formation of cyclo[CCCH2CH2CCCHCH]* and H* from cyclo[CCCH2CH2CCCH2CH]* on the Ru(0001) facet by rev-vdW-DF2 → dTS(C-H), breaking bond 1.51 Å, magnitude of the imaginary frequency at the transition state in the rigid-slab approximation 907 cm^-1, net QTAIM charge on the adsorbate in the transition state -1.18 e, change in forward activation energy on including zero-point energy -0.18 eV